Calculated properties

crystal, space group, system, theory, remark, electron affinity [eV], experimental value
SnZnTe2, R3m, "sheet, layer count 2", PBE0@PBE, doubtful, 3.31, -
MgZnCl4, P2/m, "sheet, 2 layers", r2SCAN+D3(BJ), -, 3.13, -
Cd3SSeTe, Imm2, "(010)-oriented surface, 11.1 Å thick layer", GGA-PBE, -, 4.35, -
zinc-blende AlAs, F-43m, "(110) surface, 14.1 Å film", HSE, -, 4.33, AlAs (F-43m): electron affinity = 3.5 eV (300 K)
WMoS3Se, Cm, "sheet, 1 layer", PBE0@PBE, doubtful, 3.38, -
SnGeSe4, P2/m, "sheet, 1L nanosheet", PBE+D3(BJ), -, 5.49, -
SrZrBi2, R-3m, "(11-20)-oriented surface, 8.6 Å thick layer", GGA-PBEsol, -, 3.67, -
CdTe, -, "(110)-oriented surface, 7.0 Å thick layer", LAK, -, 3.66, "CdTe (cubic, F-43m): electron affinity = 4.28 eV"
ZrPtS2Se2, Pm, "sheet, layer count 2", HSE06@PBE, doubtful, 5.27, -
Bi3SbSe2Te4, Pm, "sheet, 1L nanosheet", HSE06@PBE, doubtful, 4.18, -
Mg4Se3Te, Cm, "(010)-oriented surface, 4.3 Å thick layer", HSE06+D3(BJ), -, 2.94, -
W2S3Se, -, "neutral Se-on-S antisite (site 3 of 3) in a sheet, supercell of 36 atoms", HSE06@PBE, doubtful, 3.11, -